Formula & System & Method & Remark & BE(C 1s) relative to E$_{vac}$ of the surface prior to adsorption (single-line experimental calibration) [eV] \\
\hline
low-cristobalite SiO$_{2}$ (101) facet carrying trimethylsilyloxy groups at 2.4/nm² and OH at 2.4/nm² & C atom (in a molecule with no bond to the surface; bonded to O and 2 C; one of 2 alike) of intact adsorbed 2,2,6,6-tetramethyl-3,5-heptanedione (enol), coverage 0.61 × 10¹⁴ cm⁻² & HSE06 ΔSCF on r2SCAN+rVV10 geometries & its lab check passed, but had no case like this; one of several forms of this termination & 292.34 \\
hydroxylated monoclinic HfO2(-111), with 2.3 terminal OH and 2.3 bridging OH per nm² & C atom (bonded to 2 H, N and C; one of 8 alike) of intact adsorbed Hf(NEt2)4, coverage 0.57 per nm² & r2SCAN ΔSCF on r2SCAN+rVV10 geometries & its lab check passed, but had no case like this; at best metastable, as a reacted form is lower & 290.21 \\
bare m-ZrO$_{2}$($\bar{1}$11) surface & C atom (bonded to 2 H, C and Al, and to Zr of the surface) of intact adsorbed AlEt3, coverage 0.75 × 10¹⁴ cm⁻² & r2SCAN ΔSCF on r2SCAN+rVV10 geometries & its lab check passed, but had no case like this & 288.60 \\